Computed values

1. Cs2AsF5 (space group I4mm), (100) surface, 13.2 Å film: PBEsol theoretical smallest direct gap 4.631 eV
2. orthorhombic Sr2SiO4 (strontium orthosilicate) (space group Fddd, No. 70), (001)-oriented surface, 6.4 Å thick film: PBEsol theoretical smallest direct gap 3.582 eV
3. monoclinic TlAsSe3 (space group P21, No. 4): HSE06 theoretical smallest direct gap 1.591 eV, hole mass (harmonic mean over directions) 0.610 m_e
4. TlSe-type In0.5Ga0.5Se (100) surface, 4.0 Å thick film: HSE06 theoretical smallest direct gap 0.364 eV